| compound | symmetry | functional | remark | energy of formation [eV per atom] |
|---|---|---|---|---|
| InAl₅P₄Sb₂ | #156 | rMS-RPBEl | - | -0.36 |
| Ba₄LaNd₃N₄ | #107 | DFT (PBEsol) | - | -0.80 |
| NaLiZnSiSe₄ | #7 | r2SCAN meta-GGA | - | -0.95 |
| Ge₄S₂SeTe | #8 | optB86b-vdW | doubtful: it includes the strain energy of another functional's geometry | -0.25 |
| InNbF₆ | #225 | DFT (PBEsol) | - | -2.81 |
| BaInAlGe₂ | #156 | rMS-RPBEl | - | -0.34 |
| Hf₂NbRu₂Cu | #99 | DFT (PBEsol) | - | -0.41 |
| Li₈Po₃Te | #221 | r²SCAN+rVV10 | - | -1.06 |